{"compound": "CaGeHgSr", "space_group": "No. 119", "method": "r2SCANh", "remark": "doubtful", "enthalpy of mixing ΔH_mix from the Fm-3m end members Sr2HgGe and Ca2HgGe [meV per atom]": 11.04}
{"compound": "CaGe2Hg2Sr3", "space_group": "No. 115", "method": "HSE06", "enthalpy of mixing ΔH_mix from the Fm-3m end members Sr2HgGe and Ca2HgGe [meV per atom]": 5.695}